First-principles data

PBE+D3(BJ) run on W4Se7Te (space group Cm), +1.6% uniaxial strain along [010] finished: computed smallest direct gap = 1.147 eV
GGA-PBE run on Al5GaIn2N8 (space group P3m1, no. 156), -1.6% biaxial strain in the (0001) plane finished: computed smallest direct gap = 0.803 eV